DFT results

Task: estimate the HSE06 result for triclinic Bi2CsBr7 (P-1).
Answer: calculated widest gap near the Fermi level 3.846 eV and calculated gap between filled and empty levels 3.846 eV

Q: What does r²SCAN give for a (100)-oriented surface of orthorhombic Al3Ag4 (Immm) (slab thickness = 6.1 Å)?
A: The surface energy is 1.0 J/m².

Q: What does r²SCAN give for the (100) surface of KNaSmTaO5 (P4/nmm) (8.5 Å film) (remark: doubtful: the cells may differ in a second way, such as a distortion that only some of them made, so their differences needn't come from the stated change)?
A: The electron affinity is 2.7 eV.

Task: estimate the r2SCAN+D3(BJ)-ATM result for a tin dopant on a gallium site (SnGa) (site 1 of 8) in monoclinic Ga8P2As3Sb3 (Pm) (sublattice concentration 1/16).
Answer: calculated gap between filled and empty levels 0.000 eV

Q: What does r²SCAN give for a (110)-oriented surface of orthorhombic Pd3Fr2Te4 (Fmmm) (slab thickness = 8.9 Å)?
A: The mean distance to the nearest neighbour is 2.887 Å, the distance between the film's outermost nuclei is 8.616 Å and the shortest distance between two atoms is 2.514 Å.

Q: What does r2SCAN+rVV10 give for a sheet of ScSbS3 (P21/m) (2 layers)?
A: The hole mass (harmonic mean over directions) is 0.678 m_e.

Task: estimate the HSE12 result for tetragonal MgBaGe (P4/nmm).
Answer: calculated band gap 0.0 eV

Q: What does PET-OMat-S (machine-learned potential) give for a cesium dopant on a rubidium site (CsRb) in tetragonal CaRbH2F (P4/mmm) (sublattice concentration 1/6)?
A: The substitution energy is 0.0 eV.

Task: estimate the OFR2 result for a neutral oxygen vacancy (VO) (next to 1 Fe) in trigonal Fe2ScBa3O9 (P-3m1) (30-site supercell, all Δμ = 0 relative to the elemental phases) (remark: doubtful: it includes the strain energy of another functional's geometry).
Answer: formation energy 1.7 eV

Q: What does HSE06 give for a selenium dopant on a phosphorus site (SeP) (9-fold site) in hexagonal Ru6CaP4 (P-6m2) (sublattice concentration 1/12)?
A: The substitution energy is 2.2 eV.

Task: estimate the PBEsol result for a (010)-oriented surface of monoclinic Gd2Si2O7 (P21/c) (slab thickness = 5.5 Å).
Answer: surface energy 1.1 J/m²

Q: What does r²SCAN give for a (11-20)-oriented surface of rhombohedral AuPd2Ba (R-3m) (slab thickness = 6.9 Å)?
A: The surface energy is 1.0 J/m².

Task: estimate the MACE-MPA-0 (machine-learned potential) result for a (100)-oriented surface of tetragonal MoV2O6 (P42/mnm) (slab thickness = 9.3 Å).
Answer: surface energy 0.9 J/m²

Q: What does r²SCAN give for a cadmium dopant on a bismuth site (Cd_Bi) in trigonal Bi2VHf6 (P31m) (sublattice concentration 1/6)?
A: The lattice constant a is 7.865 Å, the lattice constant c is 3.675 Å, the mean distance from the doped site to its 9 nearest neighbours is 3.060 Å and the change in volume per atom is -0.641 %.

Q: What does MACE-MPA-0 (machine-learned potential) give for La6P5S (C2/m)?
A: The bulk modulus is 73 GPa.

Task: estimate the r²SCAN result for a neutral lead-on-tellurium antisite (PbTe) (site 2 of 4) in monoclinic Sn3Pb3Se2Te4 (Cm) (36-atom simulation cell).
Answer: mean outward shift of the defect site's first shell of neighbours -0.054 Å and largest shift of a host atom 0.295 Å

Q: What does PBEsol give for a (001)-oriented slab of Al2GaCa (~11 Å thick, indexed on the ordered crystal's axes, outermost Al replaced by In) (remark: doubtful)?
A: The density of states within about 0.2 eV of the Fermi level is 0.455 states/eV per atom.

Q: What does r²SCAN give for a neutral sulfur interstitial (S_i) in hexagonal Zr4AsN2S (P-6m2) (32-atom simulation cell)?
A: The largest shift of a host atom is 0.417 Å.

Task: estimate the HISS result for Al3B2As5 (I-4m2).
Answer: calculated widest gap near the Fermi level 1.569 eV and calculated gap between filled and empty levels 1.569 eV

Task: estimate the PET-MAD-S 1.6 (machine-learned potential) result for orthorhombic Ta3C2N (Ama2).
Answer: bulk modulus 287 GPa

Q: What does PBEsol give for a (001)-oriented surface of tetragonal TiHf4N4 (I4/m) (slab thickness = 6.8 Å)?
A: The surface energy is 1.8 J/m².

Task: estimate the SCAN result for a (100)-oriented surface of orthorhombic KCO2H (Cmcm) (slab thickness = 8.8 Å).
Answer: ionization energy 7.1 eV

Task: estimate the r2SCAN+D3(BJ) result for a 2D form of γ-InSe (R3m) (3L).
Answer: calculated smallest direct gap 1.281 eV
In experiments on bulk InSe (rhombohedral, R3m), the smallest direct gap is 1.35 eV.

Task: estimate the r²SCAN result for monoclinic Pd2Ca2AsP (Cm).
Answer: density of states within about 0.4 eV of the Fermi level 0.426 states/eV per atom and energy of mixing from CaPdAs and CaPdP in the P-6m2 structure 1.301 meV/atom